ordered Mg0.5Zn0.25Cd0.25Se (space group No. 8) (+2% biaxial strain parallel to (010)) was studied in PBEsol (remark: without LO-TO splitting), where its maximum zone-center phonon frequency (no LO-TO splitting) equals 284 cm⁻¹.
Sb4Se3 (space group R-3m) was studied in vdW-DF-cx, where its density of states within about 0.4 eV of the Fermi energy equals 0.112 states/eV per atom.